Calculated properties

Be3CoO (P-4m2), spin polarisation off by r2SCAN meta-GGA → calculated density 4.23 g cm⁻³, E_coh per atom 4.79 eV/atom, Fermi-level density of states 0.221 per eV per atom
Co4Fe3 (I4/mmm) by r2SCAN meta-GGA → calculated density 8.45 g cm⁻³, decomposition energy ΔE_d (compound minus competing phases) -1 meV/atom, E_coh per atom 4.89 eV/atom, Fermi-level density of states 0.37 per eV per atom
GaCuO3 (Ibca) by r2SCAN meta-GGA → calculated density 6.11 g cm⁻³, decomposition energy ΔE_d (compound minus competing phases) 72 meV/atom, E_coh per atom 4.34 eV/atom
Ga4BaC5 (P21/m) by r2SCAN+rVV10 → calculated density 4.96 g cm⁻³, decomposition energy ΔE_d (compound minus competing phases) 66 meV/atom, E_coh per atom 5.49 eV/atom, Fermi-level density of states 0.16 per eV per atom
ZrTi2N3 (Immm) by r2SCAN meta-GGA → calculated density 6.08 g cm⁻³, decomposition energy ΔE_d (compound minus competing phases) 61 meV/atom, E_coh per atom 6.79 eV/atom, Fermi-level density of states 0.40 per eV per atom
gallium monoxide (P21/c), spin polarisation off by r2SCAN meta-GGA → calculated density 4.47 g cm⁻³, E_coh per atom 4.56 eV/atom
Ga6PdRu5 (Immm) by r2SCAN meta-GGA → calculated density 10.50 g cm⁻³, decomposition energy ΔE_d (compound minus competing phases) 1 meV/atom, E_coh per atom 4.80 eV/atom, Fermi-level density of states 0.45 per eV per atom
Cu2AcLaO6 (R32) by r2SCAN+U → calculated density 8.28 g cm⁻³, decomposition energy ΔE_d (compound minus competing phases) 14 meV/atom